{"compound": "Mg2Ni2Sn", "space_group": "Immm, #71", "method": "r²SCAN", "formation energy from the elements [eV atom⁻¹]": -0.18}
{"compound": "HgTe8V4", "space_group": "F-43m, #216", "method": "r2SCAN+rVV10", "formation energy from the elements [eV atom⁻¹]": -0.45}
{"compound": "Ca2Ni2Zn", "space_group": "C2/c, #15", "method": "r²SCAN", "formation energy from the elements [eV atom⁻¹]": -0.19}
{"compound": "CoCu2Fe3O24P6", "space_group": "R3, #146", "method": "r2SCAN+U", "formation energy from the elements [eV atom⁻¹]": -1.93}